{"compound": "Sn_ad on free-standing ML 2H-WSe2", "method": "r2SCAN+rVV10 with spin–orbit coupling", "remark": "such values missed their lab check", "(+/2+) level relative to the valence band maximum [eV]": -0.70, "(+/2+) level's depth below the conduction band minimum [eV]": 2.11, "(+2/+1) transition level referenced to vacuum [eV]": -5.79, "(0/+) level relative to the valence band maximum [eV]": 0.26, "(0/+) level's depth below the conduction band minimum [eV]": 1.15, "(+1/0) transition level referenced to vacuum [eV]": -4.83}
{"compound": "3C-SiC", "space_group": "F-43m", "system": "Be dopant on a Si site (Be_Si), most stable geometry for each charge state", "method": "r2SCAN", "remark": "the spin is unsure; not checked against measurements", "(-/0) level relative to the valence band maximum [eV]": 0.24, "pressure coefficient of the (0/-1) charge transition level with respect to the valence band edge [meV/GPa]": 2, "pressure derivative of the (0/-1) level depth below the conduction-band minimum [meV/GPa]": -5, "measured": "SiC (phase not stated): defect level above the valence band = 0.42 eV (8e+16 carriers per cm³, for Be, 100 to 400 K, acceptor, electrical measurements)"}